Calculated properties

Formula & Space group & Method & Formation energy [eV/atom] \\
\hline
ThLaB$_4$C$_2$ & #166 & DFT (PBEsol) & -0.51 \\
K7LiPb8O12 & R3 & r2SCAN meta-GGA & -1.40 \\